Computed values

monoclinic NiCo2Se4 [C2/m] | DFT-r2SCAN | elastic stiffness C46 -0.4 GPa
Y2RhPd3Ge4 [P-4m2] | DFT-r2SCAN | elastic stiffness C11 166 GPa | elastic stiffness C12 101 GPa | elastic stiffness C13 124 GPa | elastic stiffness C33 169 GPa | elastic stiffness C44 40.1 GPa | elastic stiffness C66 51.6 GPa